Within r²SCAN, Mg$_4$Sb$_2$S (I$\bar{4}$m2) is found to have a formation energy of -0.77 eV/atom.
BiCu$_2$O$_4$ (I4$_1$/a) was studied in r²SCAN+rVV10, where its formation energy equals -1.00 eV/atom.
Within r²SCAN+rVV10, CrO$_2$ (I$\bar{4}$2d) is found to have a formation energy of -1.93 eV/atom. Experiment gives CrO2 (P42/mnm) a formation enthalpy of -590 kJ/mol, or -2.04 eV/atom (298 K).
Ac$_2$MnTcO$_6$ (Fm$\bar{3}$m) was studied in r²SCAN+U, where its formation energy equals -2.87 eV/atom.